{"formula": "non-crystalline Zr-Al-Hf-Si-O (cation ratio Zr:Al:Hf:Si = 42:23:18:17)", "xc": "r²SCAN+rVV10", "remark": "a learned potential made the glass; this method failed its lab check; its conductivities tend to be low", "Allen-Feldman thermal conductivity (100 K) [W/(m K)]": 0.414, "Allen-Feldman thermal conductivity (150 K) [W/(m K)]": 0.599, "Allen-Feldman thermal conductivity (200 K) [W/(m K)]": 0.738, "Allen-Feldman thermal conductivity (250 K) [W/(m K)]": 0.839, "Allen-Feldman thermal conductivity (400 K) [W/(m K)]": 1.01, "Allen-Feldman thermal conductivity (500 K) [W/(m K)]": 1.06}